Simulation summary

## Li2MnNbO4 (space group Imma, No. 74), biaxial ε∥ = -0.75%, (010) plane
GGA-PBE results
cell volume per atom: 10.0 Å³ per atom

## calcium iron arsenide (CaFe2As2) (space group I4/mmm, No. 139), in the BaFe2As2 lattice
GGA-PBEsol results
net magnetic moment μ: 1.05 Bohr magnetons per atom

## GaMgO4Y (space group I4mm, No. 107)
GGA-PBE results
calculated minimum direct energy gap: 3.262 eV

## Br2CsIPb (space group P4/mmm, No. 123), uniaxially strained by -1.6% along [110]
PET-MAD-S 1.6 (machine-learned potential) results
cell volume per atom: 44.5 Å³ per atom

## B3Ca3LiMgN6 (space group R-3m, No. 166), biaxial ε∥ = +3.6%, (0001) plane
GGA-PBEsol results
cell volume per atom: 12.4 Å³ per atom

## AlGaInP3 (space group Imm2, No. 44)
PBE+D3(BJ) results
cell volume per atom: 22.0 Å³ per atom

## AgW (space group Pm-3m, No. 221)
GGA-PBE results
cell volume per atom: 16.7 Å³ per atom

## elemental sulfur (S) (space group P3_121, No. 152), biaxial ε∥ = +0.8%, (11-20) plane
PBE+D3(BJ) results
lowest Γ-point phonon frequency excluding acoustic modes (imaginary reported as negative): 124.7 1/cm

## Pd4SiGe (space group P-6m2)
PET-OMat-S (machine-learned potential) results
ΔEf: -0.46 eV/atom

## α-WB (space group I41/amd), +1.6% biaxial strain in the (001) plane
SCAN results
density of electronic states g(E) within roughly 0.2 eV on either side of the Fermi level: 0.287 states/eV per atom

## NiPdPt2Si4 (space group Pm, No. 6), (001) plane strained biaxially by +2%, remaining dimensions unchanged
GGA-PBEsol results
density of electronic states g(E) within roughly 0.2 eV on either side of the Fermi level: 0.263 states/eV per atom
strain-induced change in total energy: 13.82 meV per atom
average of the two in-plane principal stresses (tension taken as positive): 7.548 GPa

## GST-124 (GeSb2Te4), 2D form
PBE0@PBE results
ionization potential (IP): 5.23 eV

## CrNiSe2 (space group P-3m1), at 5 GPa
GGA-PBEsol results
density of electronic states g(E) within roughly 0.2 eV on either side of the Fermi level: 0.598 states/eV per atom
average Fermi velocity: 3.384 10⁵ m/s
spin polarization near EF: 53.33 %
maximum local spin moment: 2.603 μB

## SiTaTi (space group P3_212, No. 153)
GGA-PBE results
ΔEf: -0.40 eV/atom

## Ba2O6TaTi (space group P4/mmm, No. 123), +3.38% shear deformation between [100] and [001]
PW91 results
calculated band gap: 0.00 eV

## HfO4W (space group P2_1, No. 4)
PET-OMAD-S (machine-learned potential) results
cell volume per atom: 10.8 Å³ per atom

## Cs2AgFeCl6 (space group P4/mmm)
GGA-PBEsol results
remark: doubtful
density of electronic states g(E) within roughly 0.2 eV on either side of the Fermi level: 0.312 states/eV per atom
spin polarization near EF: -61.51 %

## AlIn3N4 (space group Pm, No. 6), biaxial ε∥ = -0.75%, (100) plane
PBE0@PBE results
calculated band gap: 1.98 eV

## C3PbSi3Sn (space group P3m1, No. 156), biaxial ε∥ = +0.8%, (0001) plane
rev-vdW-DF2 results
strain-induced change in total energy: 2.223 meV per atom
average of the two in-plane principal stresses (tension taken as positive): 2.976 GPa

## CdO2Sn (space group P4mm, No. 99)
DFT-LDA results
remark: doubtful: it includes the strain energy of another functional's geometry
ΔEf: -1.20 eV/atom

## SSe3Sn2 (space group P3m1, No. 156), (0001) plane strained biaxially by -2.25%, remaining dimensions unchanged
PBE+D3(BJ) results
mean nearest-neighbour distance: 2.661 Å
shortest S nearest-neighbour distance: 2.599 Å
maximum first-shell bond length around sulfur: 2.599 Å

## Ag2Al2Co (space group R-3m, No. 166), ferromagnetic order
DFT-LDA results
net magnetic moment μ: 0.08 Bohr magnetons per atom

## N2O3Zr3 (space group Cmcm, No. 63), biaxial ε∥ = -1.2%, (001) plane
SevenNet-0 (machine-learned potential) results
cell volume per atom: 14.6 Å³ per atom

## SrFe2ZrO6 (space group Imm2), +0.5% biaxial strain in the (001) plane
GGA-PBEsol results
cell volume per atom: 10.8 Å³ per atom

## half-Heusler BiMgNi, P = 2 GPa
CHGNet 0.3.0 (machine-learned potential) results
remark: without LO-TO splitting
highest Γ-point phonon frequency: 160 1/cm

## C7Ta4Ti2W (space group Cm, No. 8)
PET-OMAD-S (machine-learned potential) results
remark: without LO-TO splitting
highest Γ-point phonon frequency: 711 1/cm

## C6Si5Sn (space group Cm, No. 8), biaxial ε∥ = -1.2%, (001) plane
GFN1-xTB (tight binding) results
calculated band gap: 2.55 eV

## HfNbO6Si (space group Imm2, No. 44)
GGA-PBE results
density of electronic states g(E) within roughly 0.2 eV on either side of the Fermi level: 0.156 states/eV per atom

## Al2Ni (space group P-3m1, No. 164)
GGA-PBEsol results
remark: without LO-TO splitting
highest Γ-point phonon frequency: 361 1/cm

## Co3MoRu3Ti (space group P4mm, No. 99)
MACE-MPA-0 (machine-learned potential) results
Hill shear modulus: 99.96 GPa
E_VRH: 261.7 GPa
c11: 318.2 GPa
c12: 168.9 GPa
c13: 192.1 GPa
c33: 313.4 GPa

## C4SiSn3 (space group P-43m, No. 215), biaxial ε∥ = +0.8%, (001) plane
DFT-LDA results
density: 6.347 g/cc
mean nearest-neighbour distance: 2.009 Å
shortest Sn nearest-neighbour distance: 2.158 Å
maximum first-shell bond length around tin: 2.160 Å
relative change in the (001) interplanar spacing: -0.730 %

## H4Mg3O5 (space group P-3m1, No. 164), uniaxially strained by +1% along [1-100]
r²SCAN+D3(BJ) results
direction-averaged hole mass mh (harmonic mean): 1.390 mₑ
strain-induced change in total energy: 0.363 meV per atom
uniaxial stress (tension positive): 1.862 GPa